DFT results

Σ17 (530)[001] symmetric tilt grain boundary in bcc Ta
functional: r2SCAN + Landauer transport
remark: this method missed its lab check
AR: 0.648 fΩ m²
mean electron reflectance: 52.9 %
G/A (Landauer): 0.8167 ×10¹⁵ S/m²

Σ13 (320)[001] symmetric tilt grain boundary in L12 Al3Sc
functional: PBEsol + Landauer transport
remark: the same calculation in r2SCAN missed its lab check on pure metals' clean boundaries; a lower structure may exist
AR: 2.27 fΩ m²
mean electron reflectance: 56.7 %
G/A (Landauer): 0.2493 ×10¹⁵ S/m²